Simulation summary

r²SCAN with HSE06 band edges gives a Si-for-N substitution in trigonal Hf2N2S (P-3m1, No. 164) (remark: further charges may be stable) a number of unpaired spins in charge state +3 of 0.00, a number of unpaired spins in charge state +2 of 1, a number of unpaired spins in charge state +1 of 0.00, a number of unpaired spins in charge state 0 of 1 and a number of unpaired spins in charge state -1 of 0.00.